DFT results

Task: estimate the r2SCAN-D4//PBE0-D3(BJ) result for the gas-phase reaction Zr(tBu)(NMe2)3 → Zr(NMe2)3 + tBu (remark: not checked against measurements).
Answer: BDE at 298 K 227.7 kJ mol⁻¹

Task: estimate the r2SCAN result for Zr7As4 (C2/m) (r2SCAN structure, axes b < c < a).
Answer: ρλ product (constant mean free path, from the direction-averaged conductivity) 28.5 ×10⁻¹⁶ Ω m²

Q: What does r2SCAN+rVV10 give for MgO in the rock-salt structure with Be occupying 4 of the 16 Mg sites in the cell (one quasi-random cell, (001) film clamped to the lattice of VN, space group P1, pseudocubic axes a ≤ b) (remark: this method missed its lab check; r2SCAN+rVV10 missed a lab check of how strain shifts anatase's soft mode)?
A: The frequency of the a-polarised soft phonon is 403 cm-1, the soft TO mode frequency for E ∥ b is 397 cm-1, the soft-mode frequency along the c axis is 446 cm-1, the Δε_soft/ε_ion along a is 0.10, the fraction of the b-axis ionic permittivity due to the soft mode is 0.10 and the soft-mode dielectric strength normalised to the sum over all polar phonons (E ∥ c) is 0.10.

Task: estimate the RPBE on rescaled r2SCAN geometries result for a free-standing (0001) slab, 0.72 nm thick, of tantalum nitride (P-6m2) (5-atomic-layer slab, Ta termination on both surfaces, ordered O overlayer adsorbed on the upper one at a coverage of 6.7 atoms/nm², 300 K, current ∥ [11-20]) (remark: not checked against measurements; a slightly lower magnetic state may exist; for the clean film: functionals differ widely on its moments).
Answer: G_bal/G_bal,clean along the same crystal direction 0.931

Q: What does r2SCAN+rVV10 on rev-vdW-DF2 geometries give for an ordered monolayer of the phosphonic acid C11H25O3P (R-PO(OH)2 → RPO3H* + H*, R = undecyl, H* on a surface anion) on bare monoclinic HfO2(001) (3.79 molecules per nm², 1 per cell) (remark: this kind of calculation missed its lab check; such changes were mostly too negative; includes a rearrangement of the surface)?
A: The coating-induced vacuum level shift without band bending is -1.49 eV.

Task: estimate the LDA result for layered hexagonal (held flat) GaN with Ca on 4.17% of the cation sites and Zr on 4.17% of the cation sites (stress-free, one quasi-random Ga44Ca2Zr2N48 cell) (remark: not checked against measurements).
Answer: energy relative to the wurtzite-type (B4) structure 400.8 meV per formula unit

Q: What does r2SCAN give for a Si dangling bond (backed by two Ge and one Si) near the interface of HfO2/SiO2 on Si0.75Ge0.25(001) strained to Si (0.6 Å into the Si0.75Ge0.25 from interface 4, the lower (001) face of Si0.75Ge0.25 against SiO2, total charge 0, reaction: Si-H → bare Si + H in a nearby bond) (remark: one path at one site in one model; the same calculation in HSE06 missed its lab check)?
A: The activation barrier in the forward direction is 2.52 eV, the reverse reaction barrier is 0.83 eV and the ΔE_rxn is 1.69 eV.

Q: What does r2SCAN on HSE06 geometries give for the vacancy–Al complex (V_C–Al_Si) in 4H-silicon carbide (4H polytype, charge 0, spin 1/2, on the hexagonal site of C and the quasi-cubic site of Si, about Cs symmetry, nucleus: Si with 3 C at 1.87 to 1.88 Å, with the most spin) (remark: the isotropic part lacks core polarization)?
A: The Si-29 contact hyperfine constant is -383 MHz and the A_dip(²⁹Si) (A∥ = A_iso + 2A_dip) is -49.2 MHz.

Task: estimate the PBEsol ΔSCF on r2SCAN geometries result for an interstitial C atom (C_i) in germanium (at the measured lattice, charge 0, atom: C with 3 Ge at 1.85 to 1.92 Å, part of the defect) (remark: such values missed their lab check; the ground state's spin is unsure; one k-point can split like atoms by about 0.3 eV; less sure, as charge may have moved towards the hole).
Answer: C 1s core-level binding energy shift relative to substitutional C on the Ge site in charge state 0 -1.92 eV

Task: estimate the r2SCAN with HSE06 band edges result for B on the O site (B_O) in monoclinic zirconium dioxide (substitutional on Wyckoff letter e (multiplicity 4), CN(Zr) = 3, CN(O) = 1, overall mean neighbour distance 2.21 Å).
Answer: highest thermodynamically stable charge state 5 e and lowest stable defect charge state -3 e

Q: What does RPBE//rev-vdW-DF2 give for Br loss from SiBr2Cl* to give SiBrCl* and Br* on the Si-terminated (210) facet of TiSi (axis convention b < c < a)?
A: The activation energy from the adsorbed reactant is 0.08 eV.

Q: What does HSE06 give for a Si atom (bonded to 4 O at 1.59 to 1.63 Å; 4.7 Å into the amorphous SiO2 from the interface at the Si face (0001) of 4H-SiC) in a stack of model 4 of the polar SiO2/4H-SiC interfaces (remark: one small model of the interface)?
A: The IAO atomic charge of silicon in the electronic ground state is 1.85 e.

Task: estimate the ωB97M-V//PBE0-D3(BJ) result for the gas-phase reaction ZrCl3(hmds) → ZrCl3 + hmds (hmds: bis(trimethylsilyl)amido) (remark: not checked against measurements).
Answer: BDE at 298 K 450.3 kJ mol⁻¹, ΔG (298 K, 1 bar) 387 kJ mol⁻¹, ΔG (500 K, 1 bar) 343 kJ mol⁻¹ and ΔG (700 K, 1 bar) 300 kJ mol⁻¹

Task: estimate the HISS + transition-state theory with r2SCAN prefactors result for a-Ga-Zn-O (Ga:Zn = 1:2) containing an H_i defect (model 6 (156 atoms/cell)) (remark: a learned potential made the glass; the activation energy is too high, to judge by measurements; a lower path may be missing).
Answer: log D (base 10, D in cm²/s) at 100 °C with EF pinned at the CBM and trapping in the -1 charge state -22.8, log D (base 10, D in cm²/s) at 200 °C with EF pinned at the CBM and trapping in the -1 charge state -18.2, log D (base 10, D in cm²/s) at 300 °C with EF pinned at the CBM and trapping in the -1 charge state -15.2 and log D (base 10, D in cm²/s) at 400 °C with EF pinned at the CBM and trapping in the -1 charge state -13.0

Q: What does RPBE give for Ni(111) under 1.5% of biaxial tension?
A: The workfunction is 4.81 eV.

Q: What does HSE06 give for F_O in amorphous Ga-Zn oxide (Ga:Zn = 1:1) (on O site, pre-defect bond distances 1.83 Å to Ga and 1.97/2.07/2.31 Å to Zn, EC − EF = 0, w.r.t. ½F2 and ½O2) (remark: a learned potential made the glass; not checked against measurements; one site in one model)?
A: The E_f (q = +1) is -0.24 eV and the E_f (q = -1) is 0.45 eV.

Q: What does optB88-vdW//rev-vdW-DF2 give for the H2_ad → 2 H_ad step on the Si-terminated IrSi(011) slab (bulk cell with b < a < c) (remark: the same calculation in rev-vdW-DF2 missed its lab check; the saddle is mainly another motion than the bond's breaking)?
A: The activation energy from the adsorbed reactant is 0.43 eV and the transition-state energy referenced to the vapour-phase reactant is 0.36 eV.

Task: estimate the r2SCAN result for Ca-doped polar orthorhombic HfO2 (Pca2₁) with Ca on 3.12% of cation sites and charge-compensating vacancies on 1.56% of O sites (Hf31CaO63 SQS (one configuration), (001) film, in-plane strain +2% biaxial, single domain, long axis labelled 1, polarization axis labelled 3 with its sense taken from the fluorite parent) (remark: not checked against measurements).
Answer: stiffness coefficient C11 213 GPa, stiffness coefficient C22 363 GPa, stiffness coefficient C33 357 GPa, stiffness coefficient C23 104 GPa, stiffness coefficient C13 55 GPa and stiffness coefficient C12 60 GPa

Task: estimate the ωB97M-V/SMD//B3LYP-D4 with no outer waters result for CH4N2O binding to [Al(H2O)6]³⁺ in water (giving [Al(CH4N2O)(H2O)5]³⁺ + H2O) (ligand, in any protonation state: urea) (remark: this method missed its lab check; the method's mean absolute error on like measurements is 8.1 log units).
Answer: binding constant expressed as log10 K at 25 °C 2.9 and standard free energy of reaction (ΔG°_r, 25 °C) -16.8 kJ mol⁻¹

Q: What does PBEsol give for the band of the rock of SiH3 bonded to Ge (2 modes per cell) at the reacting site after the step Si2H6(g) → SiH3* + SiH3* (at neighbouring atoms of two dimers in one row (bare Si and bare Ge)) on otherwise H-covered Si(001)-2×1 (2.4 nm² cell) (remark: not checked against measurements; the product may have lower forms; rough, from few k-points)?
A: The absolute IR intensity A per cell (E ∥ surface, both directions summed) is 22 km/mol.

Task: estimate the RPBE//rev-vdW-DF2 result for the reaction Al(CH3)2ClF* → Al(CH3)2Cl* + F* on Al-terminated Al3Ti(110) (remark: this method puts whole depositions too far uphill; an adsorbate has partly split).
Answer: surface reaction energy ΔE, each adsorbate in its own cell 0.83 eV

Q: What does r2SCAN+rVV10 give for the reaction Si-Si + HF → Si-F + H-Si of one molecule with one Si-Si bond in amorphous SiOₓ with x = 1.5 (modelled as Si44O66) (at one 2.34 Å bond picked as typical, with the attacked Si bonded to 2 O and 2 Si, and the leaving Si to 4 Si at angles of 96°, 97° and 104° to the bond, at the transition state) (remark: the glass is a bond-switching model; other bonds change too)?
A: The QTAIM charge of the attacked Si center is 1.88 e, the Bader charge of the leaving silicon is 0.22 e, the Bader charge q of the F from the incoming molecule is -0.76 e and the transferred-H Bader charge is -0.57 e.

Q: What does r2SCAN+rVV10//rev-vdW-DF2 give for the F-transfer step from adsorbed CHC(CF2)O to the Cu(111) surface, CHC(CF2)O* → CHC(CF)O* + F* (remark: not checked against measurements)?
A: The surface reaction energy ΔE, each adsorbate in its own cell is -0.27 eV.

Task: estimate the RPBE//rev-vdW-DF2 result for CCHCHC* + O* → CCHCC* + OH* on Co(0001).
Answer: Ea relative to separately adsorbed reactants 1.88 eV